First-principles data

Crystal & System & Method & Remark & Result \\
\hline
transition state of the gas-phase reaction RuCp2 + Si(NH2)(OSiH3)3 → Ru(NH2)Cp + Si(OSiH3)3(cyclo[CHCHCHCHCH]) & singlet path, step 2 of 2; second reactant: a molecular model of an amino group on oxide; surface modeled: silicon oxynitride & ωB97X-D3(BJ) & another of the model's groups binds in the highest saddle, which may lie too low & Ru–C distance (bond broken in the reaction) 2.17 Å; Ru-C Mayer bond order (bond broken by the reaction) 1.22; Si–N distance (bond broken in the reaction) 2.87 Å; Si-N Mayer bond order (bond broken by the reaction) 0.05; Ru–N distance (bond formed in the reaction) 2.07 Å; Mayer bond order for the ruthenium–nitrogen bond established in the course of the reaction 0.66 \\
transition state of the gas-phase protolysis Ru(C2H5)Cp(CO)2 + CH3CH2OH → Ru(CH3CH2O)Cp(CO)2 + C2H6 & reaction path with spin multiplicity 1 & ωB97X-D3(BJ) & - & breaking ruthenium–carbon bond distance 2.36 Å; Mayer bond order (MBO) of the Ru–C bond being broken 0.48; breaking hydrogen–oxygen bond distance 1.37 Å; Mayer bond order (MBO) of the H–O bond being broken 0.29; interatomic distance R(Ru-O) of the incipient bond 2.17 Å; Mayer bond index for the forming Ru-O bond 0.38 \\
the gas-phase ligand exchange Ru(dmpd)2 + AlCl3 → Ru(dmpd)Cl + Al(dmpd)Cl2 & dmpd: 2,4-dimethylpentadienyl & ωB97X-D3(BJ) & - & length of the first reactant's ruthenium–carbon bond undergoing reaction 2.15 Å; Mayer bond index for the Ru-C bond that reacts in the first reactant 2.79; Ru Hirshfeld charge (first reactant) 0.38 e; internuclear distance of the reacting Al–Cl bond in the second reactant 2.07 Å; Al-Cl Mayer BO (reacting bond, reactant 2) 1.27; aluminum partial charge in reactant 2 (Hirshfeld scheme) 0.54 e \\